A Ni-on-Fe substitution in hexagonal NbFeB₄ (space group #191) (1 in every 4 substituted) was studied in HISS, where its density of states within about 0.4 eV of the Fermi energy equals 0.201 states/eV per atom. Zr substituting for V in TaVSi2As2 (space group P4mm) (1 in 4) was studied in DFT-HSE06, where its density of states within about 0.4 eV of the Fermi energy equals 0.200 states/eV per atom. La8As5P (space group I-4) was studied in AM05, where its density of states within about 0.4 eV of the Fermi energy equals 0.859 states/eV per atom. Within DFT-r2SCAN, tetragonal Ti₂MoSb (space group #123) is found to have a density of states within about 0.4 eV of the Fermi energy of 0.658 states/eV per atom. Cl substituting for S in lautite (CuAsS) (space group Pnma) (1 in 8) was studied in DFT-r2SCAN, where its density of states within about 0.4 eV of the Fermi energy equals 0.204 states/eV per atom. An In-on-Pt substitution in tetragonal Pt₂CuAl (space group #123) (1 in every 16 substituted) was studied in DFT (LDA), where its density of states within about 0.4 eV of the Fermi energy equals 0.243 states/eV per atom. monoclinic MnAg₂Au₆Cu₂ (space group #12) was studied in DFT-r2SCAN, where its density of states within about 0.4 eV of the Fermi energy equals 0.282 states/eV per atom, its spin polarisation near the Fermi level equals -4.83 %, its maximum site-projected spin moment equals 4.364 μB and its mixing enthalpy with respect to C2/m MnAu₈Cu₂ and C2/m MnAg₈Cu₂ equals -23.41 meV per atom. ZrPtAl (space group P-62c) was studied in r²SCAN+SOC, where its density of states within about 0.4 eV of the Fermi energy equals 0.427 states/eV per atom. Within HSE12, a neutral Pt-on-Zr antisite defect in hexagonal Zr₂V₃Pt (space group #194) (simulation box of 36 atoms) is found to have a density of states within about 0.4 eV of the Fermi energy of 0.521 states/eV per atom. W substituting for Ti in ZrTi2Mo (space group P4/mmm) (1 in 16) was studied in r²SCAN+D3(BJ), where its density of states within about 0.4 eV of the Fermi energy equals 1.272 states/eV per atom. A Ge-on-Si substitution in tetragonal HfNi₂Si₂ (space group #139) (1 in every 18 substituted) was studied in DFT-r2SCAN, where its density of states within about 0.4 eV of the Fermi energy equals 0.508 states/eV per atom. monoclinic Sr₂Au₂Sb (space group #12) was studied in DFT-r2SCAN, where its density of states within about 0.4 eV of the Fermi energy equals 0.422 states/eV per atom.